r2SCAN with semicore states gives a Zn atom (bonded to 5 O at 1.99 to 2.32 Å) in amorphous InGaZnO4 of low density (5.53 g/cm³) (defect-free, quenched sample 1) (remark: such values missed their lab check; a learned potential made the glass) a QCC C_Q for Zn-67 of 29.3 MHz.
LC-ωPBE-D3(BJ)/SMD//B3LYP-D4 gives the aqueous cleavage of the Zn-O bond of Zn(OH)(H2O)2-OIn(OH)2(H2O) (a cluster model of an oxide of In, Ga, Zn or Sn, such as IGZO or ITO) by HF with H3O⁺ (pathway with the new ligand coordinating to the metal first, 3 additional explicit waters, preformed etchant complex at 1 mol/L) (remark: this method missed its lab check; the change with temperature is unreliable; the metal has fewer neighbors than in many solids, so may react far more easily than its film; the metal may hold too few waters; ωB97M-V's barriers on metals are below measured ones; forms with a further bridge, which can be much lower, were left out) a log10 of the per-bond transition state theory rate in s⁻¹ at 80 °C with 1 M preformed etchant complex of 6.5.
r2SCAN meta-GGA gives H at an interstitial site in amorphous In-Ga-Zn oxide (In:Ga:Zn = 1:3:2 at. ratio) (-1 charge state, H–Zn and H–In bond lengths 1.87 and 1.95 Å, shortest H···O distance 2.68 Å) (remark: a learned potential made the glass; this method's wavenumbers just missed their lab check) a highest harmonic wavenumber of H of 1232 cm^-1 and a net atomic charge of H from Bader analysis of -0.50 e.
r2SCAN+rVV10 with HSE06 band edges gives interstitial Mo in AlSb (space group F-43m) (remark: a lower state may be missing; such peaks were too low in GaN) a vertical emission energy for radiative electron capture by the +1 state of 1.05 eV.
ωB97X-D3(BJ) gives gaseous WO2Br⁺ (singlet, cation of: bromodioxotungsten) a zero-point energy of 0.206 eV.
detailed balance with unit sticking on r2SCAN+rVV10//rev-vdW-DF2 gives CH₃NCH₂* on Al/Sc-terminated Al₃Sc(111) (remark: the same calculation in rev-vdW-DF2 missed its lab check on binding energies) a log₁₀ of the desorption rate coefficient in s⁻¹ at 200 °C of -5.3, a log₁₀ of the desorption rate coefficient in s⁻¹ at 300 °C of -1.3 and a log₁₀ of the desorption rate coefficient in s⁻¹ at 400 °C of 1.4.
r2SCAN molecular dynamics predicts that one impact of a neutral 35 eV Ar atom on rearranged form of amorphous SiO2 with F (incident along the normal, on a line that passes 0.56 Å from F 1.4 Å below the top and 0.92 Å from Si 2.3 Å below the top, slab at 0 K) (remark: the total energy wasn't well conserved; one trajectory, not a mean; a learned potential made the glass) has a final KE of the retained atoms (t = 541 fs) of 3.24 eV, a rise in the system's potential energy when the run ends at 541 fs of 13.34 eV and an energy lost to the surrounding solid (modeled as damping) by the end of the simulation at 541 fs of 19.11 eV.
a mean-field microkinetic model on RPBE//rev-vdW-DF2 (worse than guessing on published processes) predicts that thermal atomic layer deposition of Rh on Rh(111) using CpRh(CO)2 and N₂H₄ (doses: 10 Pa for 2 s then 100 Pa for 10 s, with 5 s purges) (remark: this model missed its lab check; the model has no sink for the precursor's carbon, so any that stays limits growth; self-limited growth) has a net growth per cycle (GPC) of Rh at 400 °C of 3.0 atoms/nm².
RPBE-D3//r2SCAN+rVV10 gives CH₃F precursor or reactant on a fluorinated α-Al₂O₃(0001) surface with 15.3 bridging fluorine atoms per nm² (undissociated, 0.73 molecules/nm²) (remark: not checked against measurements) an E_slab+ads − E_slab − E_ads,free of -0.15 eV.
r2SCAN meta-GGA gives wurtzite AlN ((0001) film at +1% biaxial strain) (remark: not checked against measurements) a longitudinal acoustic velocity along c (open circuit) of 10.96 km s⁻¹.
PBE0-D3(BJ) gives the gas-phase reaction SnMe3(nPr) → SnMe3 + nPr a reaction enthalpy for bond cleavage at 298 K of 265.9 kJ mol⁻¹ and a ΔrS(298 K, 1 bar) of 184 J/(mol K).
harmonic transition-state theory on r2SCAN+rVV10//rev-vdW-DF2 gives the surface reaction SiH₂OC(CH₃)(CHC(CH₃)(O))(ads) → acac(ads) + SiH₂(ads) on CoSi₂(111) with Si termination (acac: acetylacetonate) (remark: the same calculation in rev-vdW-DF2 missed its lab check on barriers) a decadic logarithm of the forward rate coefficient in s⁻¹ at 200 °C of 2.7, a decadic logarithm of the forward rate coefficient in s⁻¹ at 300 °C of 4.6, a decadic logarithm of the forward rate coefficient in s⁻¹ at 400 °C of 6.0 and a log10 of the reverse rate coefficient in s⁻¹ per surface site at 300 °C, for unit coverages of the reacting species of 5.7.
r2SCAN meta-GGA predicts that an In atom (neighbours O at 2.14, 2.14, 2.14, 2.22, 2.24 and 2.32 Å; nearest metal Zn at 3.17 Å; 4.65 Å from the defect) at an O vacancy (charge +1; the missing O was bonded to 1 In, 1 Ga and 1 Zn; nearest metals Ga at 1.7 Å, Zn at 2.0 Å, In at 2.1 Å, In at 3.2 Å and Zn at 3.5 Å) in a-InGaZnO (In:Ga:Zn = 2:3:1) (remark: not checked against measurements; a learned potential made the glass; this method's Ga and In couplings were 30 to 70% too small in two measured radicals; the isotropic part lacks core polarization; this form is never the stable one in HSE06) has an isotropic hyperfine parameter a for In-115 of 65.0 MHz, a ¹¹⁵In hyperfine coupling tensor principal component (smallest in magnitude) of 63.8 MHz, a ¹¹⁵In hyperfine interaction along the principal axis of second-strongest coupling of 63.9 MHz and a ¹¹⁵In A-tensor principal value (largest by absolute value) of 67.3 MHz.
r2SCAN+rVV10 gives F-substituted a-HfO₂, 5.0 of the initial 6.7 OH per nm² exchanged for F (1.20 nm² supercell) (remark: a rebuilt layer, which a real surface needn't reach; one patch of a glass that a learned potential made) a mean QTAIM (Bader) atomic charge in the starting surface, surface Hf subsequently bonded to 1 added F of 2.72 e, a post-modification mean Bader charge of surface Hf bound to 1 added F of 2.73 e, a mean interatomic distance, prior to modification, along the Hf–O back bonds that stay intact, for surface Hf binding 1 added F of 2.162 Å and a mean Hf–O back-bond length after modification, intact back bonds of surface Hf bonded to 1 added F of 2.147 Å.
HSE06 hybrid DFT gives As migration by the vacancy mechanism in 4H-SiC (space group P63mc) (path: the lowest for long-range travel within one plane, on Si's site, paired with a vacancy of Si, charge -2) (remark: a rival form or path lies close; the supercell may bias an open shell's anisotropy; not checked against measurements) a dE_m/dε for in-plane biaxial strain, (001) plane (ε > 0 in tension) of -13 meV/%, a minimum strain derivative of the migration barrier over orientations, uniaxial stress along [100] (tensile strain positive) of -42 meV/% and a (∂Em/∂ε)_max over orientations, uniaxial stress along [100], tension positive of 62 meV/%.
HSE06 + Boltzmann transport with a constant mean free path predicts that BaAu2Sb2 (space group P21/m) (r2SCAN structure, axes b < a < c) (remark: not checked against measurements; without dispersion, so weakly bound layers or chains may lie too far apart) has a transverse Lorentz-force magnetoresistance Δρ/ρ (mean over three axes, B × MFP = 100 T nm) of 3.1 %, a transverse Lorentz-force magnetoresistance Δρ/ρ (mean over three axes, B × MFP = 1000 T nm) of 78 %, an ordinary (orbital) longitudinal magnetoresistance averaged over three axes at a field–mean-free-path product of 100 T nm of 1.1 % and an ordinary (orbital) longitudinal magnetoresistance averaged over three axes at a field–mean-free-path product of 1000 T nm of 24 %.
ωB97M-V//ωB97X-D3(BJ) predicts that gaseous WH2F3⁻ (anion of: trifluorodihydridotungsten) (remark: a ground state's spin is unsure; spin-contaminated) has a ground state multiplicity M of 1.
ωB97X-D3(BJ) gives gaseous GaClI⁺ (singlet, cation of: chloroiodogallium) a Ga–Cl interatomic distance of 2.031 Å, a Ga–I interatomic distance of 2.335 Å and a Cl–Ga–I angle of 180 degrees.
PBE0-D3(BJ) predicts that the gas-phase reaction PtO2 → Pt + O2 (remark: the same calculation in ωB97M-V missed its lab check on main-group barriers) has an activation enthalpy at 298 K (one step) of 357.9 kJ mol⁻¹ and an Eyring activation entropy at 298 K and 1 bar (single step) of 12 J/(mol K).
HSE06 hybrid DFT predicts that Cl on the Sb site in gallium antimonide-I has a d_min(Cl–Ga), q = +2 of 2.50 Å, an off-centre displacement of the Cl atom at charge +2 of 0.35 Å, a d_min(Cl–Ga), q = 0 of 2.49 Å, an off-centre displacement of the Cl atom at charge 0 of 1.03 Å, a d_min(Cl–Ga), q = -1 of 2.45 Å and an off-centre displacement of the Cl atom at charge -1 of 1.32 Å.
r2SCAN-D4//ωB97X-D3(BJ) predicts that the gas-phase dissociative electron attachment e⁻ + Zr(OtBu) → Zr⁻ + OtBu (remark: not checked against measurements; an atom's spin-orbit lowering may be too small) has a thermochemical reaction threshold ΔE(0 K) of 4.18 eV.
rev-vdW-DF2 predicts that solid Mg2(dmamp)2(acac)2 (molecular crystal, sp. gr. P-1, Z(primitive) = 1) has a closest approach of magnesium and carbon atoms in different molecules of 3.96 Å.
r2SCAN meta-GGA predicts that an O atom (bonded to 4 Zn; 3.39 Å from the defect) at interstitial H (charge -1; as a hydroxyl; nearest metals Zn at 2.4 Å, Zn at 2.4 Å, Zn at 2.6 Å, Zn at 2.6 Å and Zn at 2.7 Å) in a-Ga-Zn-O (cation ratio Ga:Zn = 1:5) (remark: such values missed their lab check; a learned potential made the glass; metals trap two of the electrons, and in HSE06 such forms are almost never as stable as charge +1; includes a lasting rearrangement of the glass) has an oxygen-17 quadrupolar coupling C_Q of 4.39 MHz and a quadrupolar asymmetry parameter ηQ of 0.16.
rev-vdW-DF2//r2SCAN+rVV10 gives the etch step *RuOF2 + *F → RuOF3(g) (the Ru is an adatom, and takes F from the terrace) on F-covered Ru(0001) (8.9 F atoms per nm² on the terrace) (1.01 nm² supercell) (remark: not checked against measurements; the open-shell product is less sure) a reaction energy to the separated products of 3.06 eV and an energy of the desorbed gaseous product relative to its adsorbed state of 3.27 eV.
r2SCAN-D4//ωB97X-D3(BJ) predicts that the gas-phase abstraction Ru(chd)(CO)3 + H → Ru(cyclo[CH2CHCHCHCHCH])(CO)3 + H2 (chd: 1,3-cyclohexadiene) (remark: the same calculation in ωB97M-V missed its lab check on transition metals' reaction enthalpies) has an enthalpy of reaction at 298 K of -83.6 kJ mol⁻¹.
r2SCAN + Boltzmann transport with a constant mean free path gives hexagonal CuMg₄La (space group P-62m) (crystal structure from r2SCAN) (remark: not checked against measurements) a transverse Lorentz-force magnetoresistance Δρ/ρ (mean over three axes, B × MFP = 100 T nm) of 4.4 %, a transverse Lorentz-force magnetoresistance Δρ/ρ (mean over three axes, B × MFP = 1000 T nm) of 90 %, an ordinary (orbital) longitudinal magnetoresistance averaged over three axes at a field–mean-free-path product of 100 T nm of 2.4 % and an ordinary (orbital) longitudinal magnetoresistance averaged over three axes at a field–mean-free-path product of 1000 T nm of 36 %.
r2SCAN on HSE06 geometries gives Ga on the Si site in beta-silicon nitride (space group P6₃/m) (charge 0, spin 1/2, about Cs symmetry, nucleus: Si with 4 N at 1.68 to 1.76 Å, 3.48 Å from the atom with the most spin, mean of 2 alike) (remark: the isotropic part lacks core polarization) a ²⁹Si Fermi contact term of 5.23 MHz and a silicon-29 dipolar hyperfine coupling constant (A∥ − A_iso)/2 of -0.35 MHz.
DFT (PBEsol) predicts that a supported Ru_4 cluster on the θ-TaN(0001) surface with a complete NH layer in the next N positions (unreacted adsorbed state) (remark: the same calculation in r2SCAN+rVV10 missed its lab check; a lower flat form between the capping groups may have been missed; rests on an intact structure that is metastable against reacting with the surface; an idealized termination) has an energy of the heaped or upright form less the flat-lying form of -2.95 eV.
optB88-vdW//rev-vdW-DF2 gives cleavage of iodine from surface-bound SiH₂I₂, with SiH₂I and I both staying adsorbed, on C54-TiSi₂(111) terminated by silicon (remark: not checked against measurements; a pose with a barely broken bond is lower) a reaction energy relative to isolated adsorbed species, without coadsorbate interactions of -0.87 eV.
r2SCAN+rVV10 predicts that rutile-structured TiO₂ with Ti-site Si substitution (1 in 8 f.u.) (P1 structure, (101) film constrained to the SnO₂ lattice) (remark: not checked against measurements) has an effective coordination number of Si of 5, a maximum displacement of silicon atoms from their ideal sites of 0.33 Å and a maximum displacement of oxygen atoms from their ideal sites of 0.28 Å.
ωB97M-V//r2SCAN+rVV10 predicts that AlCl3 adsorbed on GaN(10-10), with one OH on each top Ga and one H on each top N (coverage 1.01 per nm², intact) (remark: not checked against measurements; at best metastable, as a reacted form is lower in r2SCAN+rVV10) has an adsorption energy E_ads, with ½ E(Al₂Cl₆) as the adsorbate reference of -1.71 eV.
r2SCAN+rVV10//rev-vdW-DF2 gives the β-Mo₂N(001) surface reaction NH₃(ad) + O(ad) → NH₂(ad) + OH(ad) (Mo/N termination) (remark: not checked against measurements; the program warned about an electronic state) a reaction energy relative to isolated adsorbed species, without coadsorbate interactions of 0.04 eV.